First-principles data

* RuCo4Ni [Amm2], (110) surface, 4.3 Å film: PBEsol WF 4.74 eV
* Sr3Cu2Ge3 [Cmcm], (110) surface, 7.9 Å film: HSE12s WF 2.96 eV
* Sc3Zr, (0001) film, with a thickness of about 8 Å: PBEsol WF 3.84 eV
* (100)-oriented marcasite-type ruthenium dinitride surface, 10.2 Å thick: r2SCAN WF 4.42 eV
* (110)-oriented HfP2Sc surface [I4_1/amd, no. 141], 7.4 Å thick: HISS WF 3.90 eV
* (100)-oriented KMnSb surface [P4/nmm, no. 129], 6.8 Å thick: PBEsol (remark: not the ground state) WF 2.35 eV
* (010)-oriented Al6NbW surface [C2/m, no. 12], 7.7 Å thick: AM05 WF 4.15 eV
* HfSe2TaTe2 [C2/m, no. 12], sheet, 2-layer-thick film: HSE06+D3(BJ) WF 4.51 eV
* MoRu2 [P63/mmc], (0001) surface, 13.0 Å film: rMS-RPBEl WF 4.42 eV
* (110)-oriented Mg8NiPt2 surface [C2/m, no. 12], 8.5 Å thick: WC WF 3.11 eV
* (110)-oriented Ca2HgSn surface [Fm-3m, no. 225], 13.3 Å thick: r2SCAN WF 3.33 eV
* (110)-oriented Al4Co5Cr surface [P4/mmm, no. 123], 8.0 Å thick: PBEsol WF 4.89 eV
* (100)-oriented vanadium monoxide surface [P4/nmm, no. 129], 12.6 Å thick: HISS WF 3.00 eV
* (010)-oriented Ag3Ga2Zn3 surface [C2/m, no. 12], 8.5 Å thick: HISS WF 4.20 eV
* (100)-oriented Co6Pd surface [I4/mmm, no. 139], 6.3 Å thick: vdW-DF WF 4.22 eV
* ZnInGa, (001) film, about 12 Å thick (on the ordered crystal's own axes), with Pb for the outermost Ga: r2SCAN WF 3.89 eV
* (100)-oriented CaFeSn3 surface [I4mm, no. 107], 9.4 Å thick: r2SCAN (remark: doubtful: the cells may differ in a second way, such as a distortion that only some of them made, so their differences needn't come from the stated change) WF 3.99 eV
* (10-10)-oriented In3Pt2 surface [P-3m1, no. 164], 3.9 Å thick: PBEsol WF 4.40 eV
* CaGa2LaPd4, (11-20) film, with a thickness of about 9 Å: PBEsol WF 3.68 eV
* (111)-oriented CIn2Y6 surface [Fm-3m, no. 225], 16.8 Å thick: HISS WF 3.74 eV
* MgScAu2, (110) film, about 9 Å thick, with Zn for the outermost Au: PBEsol WF 3.86 eV
* AgCuIn2Bi2 [F222], (110) surface, 7.2 Å film: HSEsol WF 4.27 eV
* Sc2Au4ZnGa [R-3m], (10-10) surface, 6.6 Å film: PBEsol WF 4.03 eV
* (101)-oriented CaCo4LaP4 surface [P4/mmm, no. 123], 10.6 Å thick: r2SCAN WF 4.59 eV
* (10-10)-oriented Al3PdSi2Y3 surface [P-62m, no. 189], 5.9 Å thick: r2SCAN WF 3.17 eV
* (110)-oriented AlMoTiW surface [F-43m, no. 216], 4.4 Å thick: r2SCAN WF 4.55 eV
* Co5Ga6Ni, (010) film, ≈12-Å-thick layer, film plane {110} in the underlying cubic frame, outermost Co exchanged for Rh: HSE06 WF 4.81 eV
* AlNbCN [P3m1], (11-20) surface, 8.1 Å film: r2SCAN WF 3.64 eV
* Mo2STe3, As substituting for Te (site 2 of 3) in a sheet, 1 out of 18: SOGGA (remark: doubtful) WF 5.16 eV
* (100)-oriented CaIn2Pd4 surface [P4_2/mnm, no. 136], 11.7 Å thick: PBEsol WF 3.61 eV
* (10-10)-oriented Cu2IrSc4Zn surface [R-3m, no. 166], 5.3 Å thick: PBEsol WF 3.45 eV
* (10-11)-oriented S3Sr4 surface [R-3m, no. 166], 7.3 Å thick: rev-vdW-DF2 WF 3.37 eV